Computed values

InGaZnO4 in a low-density amorphous state at 5.53 g/cm³, H atom (neighbours Ga at 1.63 Å (which has 3 O), Zn at 1.78 Å (3 O); nearest O at 2.67 and 2.77 Å) at an O vacancy holding two H (charge 0; as two H on metals; the missing O was bonded to 2 In, 1 Ga and 1 Zn; nearest metals Ga at 1.7 Å, Zn at 2.1 Å, In at 2.5 Å, In at 2.8 Å and Ga at 2.9 Å) by r2SCAN (remark: such values missed their lab check, which had only other elements; a learned potential made the glass) -> nuclear quadrupole coupling constant C_Q of ²H 0.085 MHz, quadrupole asymmetry parameter η 0.08